Computed values

formula; theory; remark; distance to the nearest Au atom (at the easiest hop's saddle) [Å]; height above the clean surface's outermost atom (at the easiest hop's saddle) [Å]; Bader charge (at the easiest hop's saddle) [e]; magnitude of its Hirshfeld spin moment (at the easiest hop's saddle) [μB]
a single Au adatom on two layers of pseudomorphic Au on Ru(0001); r2SCAN+rVV10; the added element's arrangement is assumed; 2.72; 2.10; -0.03; 0.00
individual Co atom on the (111) surface of Au; r2SCAN+rVV10; -; 2.46; 1.71; 0.50; 2.18
a single W adatom on one layer of pseudomorphic Au on W(110); r2SCAN+rVV10; "a lower site may have been missed; functionals disagree on its spin; the added element's arrangement is assumed"; 2.61; 2.13; 0.52; 3.85